Simulation summary

* Cs₂O₃Th (No. 36): DFT-HSE06 calculated direct gap Eg^dir 4.04 eV
* Sm4O4S3 (Amm2): DFT-r2SCAN atomic volume 18.1 Å3/atom
* KNa4Cl5 (I4/m): DFT-HSE06 calculated direct gap Eg^dir 6.51 eV
* BiCl3 (Immm): DFT-HSE06 calculated band gap 2.91 eV